{"formula": "Y2Sc4Sn3O2", "sg": "I4/mmm", "xc": "r²SCAN", "bulk modulus [GPa]": 88}
{"formula": "Sr3Fe2GeO9", "sg": "P-3m1", "xc": "r2SCAN+U", "V/N [Å^3/atom]": 11.3}
{"formula": "ZrWMoO8", "sg": "R3", "xc": "r2SCAN shifted to the HSE06 gap", "refractive index perpendicular to the c axis at 589 nm": 2.10, "refractive index at 589 nm for light polarized along c": 2.14}
{"formula": "CH2CoO3", "sg": "R-3", "xc": "r2SCAN+U+rVV10", "absolute difference between majority- and minority-spin VBM energies [eV]": 0.02, "opposite-spin CBM relative to the overall CBM [eV]": 0.04}
{"formula": "BaCa2Mg", "sg": "P4mm", "xc": "r²SCAN", "enthalpy of formation [eV atom⁻¹]": -0.02}
{"formula": "RhPt", "sg": "R-3m", "xc": "r²SCAN", "unscreened intraband plasma energy [eV]": 8.78, "minimum Drude plasma frequency over polarization directions [eV]": 8.58, "−ε_1/ε_2 at 633 nm": 1.4, "solar energy absorption of an opaque layer [%]": 16, "T_lum (film thickness 10 nm) [%]": 13, "bandwidth of hyperbolic dispersion [eV]": 0.00}
{"formula": "ZrInBi", "sg": "P4/nmm", "xc": "r2SCAN+rVV10", "reflectivity (450 nm) [%]": 62, "reflectivity (550 nm) [%]": 63, "reflectivity (633 nm) [%]": 62, "reflectivity (650 nm) [%]": 63}
{"formula": "Mn2Co4Zn2C", "sg": "I4/mmm", "xc": "r²SCAN", "σ_abs/V for a small spherical nanoparticle in water at λ = 400–700 nm [μm²/μm³]": 15, "σ_abs/V for a small spherical nanoparticle in water at λ = 700–1350 nm [μm²/μm³]": 4.5}
{"formula": "Fe3ZnSb12", "sg": "R-3", "xc": "r²SCAN", "enthalpy of formation [eV atom⁻¹]": 0.07}
{"formula": "AgCuF4", "sg": "C2/c", "xc": "r²SCAN", "V/N [Å^3/atom]": 12.6}
{"formula": "LiHoGe", "sg": "P-62m", "xc": "r²SCAN", "bulk modulus [GPa]": 66}
{"formula": "Pd5Pt5Al2", "sg": "C2/m", "xc": "r²SCAN", "ρλ along the worst axis [×10⁻¹⁶ Ω m²]": 20.9}
{"formula": "Y3CrB7", "sg": "Cmcm", "xc": "r²SCAN", "chromium electric field gradient (V_zz) [×10²¹ V/m²]": 1.62, "electric field gradient asymmetry η at the chromium nucleus": 0.26, "Cr quadrupolar coupling constant C_Q (absolute value) [MHz]": 5.89, "highest Cr NQR frequency [MHz]": 2.98}
{"formula": "Ti4SnON2", "sg": "P-6m2", "xc": "r²SCAN", "elastic shear modulus [GPa]": 104, "Young modulus [GPa]": 264, "ν": 0.27, "theoretical density [g/cm^3]": 6.12, "bulk modulus under hydrostatic loading [GPa]": 191, "universal elastic anisotropy index": 0.01}
{"formula": "ScW2Al4", "sg": "I4/mmm", "xc": "r²SCAN", "elastic shear modulus [GPa]": 101, "Young modulus [GPa]": 249, "ν": 0.24, "theoretical density [g/cm^3]": 7.49, "bulk modulus under hydrostatic loading [GPa]": 156, "universal elastic anisotropy index": 0.40}
{"formula": "La2RhGa3", "sg": "Cm", "xc": "r²SCAN", "number of electrons in occupied 5d states per La atom": 2.1, "barycentre of the filled part of the La 5d band referenced to the Fermi energy [eV]": -2.23, "number of electrons in occupied 4f states per La atom": 0.2, "barycentre of the filled part of the La 4f band referenced to the Fermi energy [eV]": -1.46, "number of electrons in occupied 4d states per Rh atom": 8.3, "barycentre of the filled part of the Rh 4d band referenced to the Fermi energy [eV]": -2.40}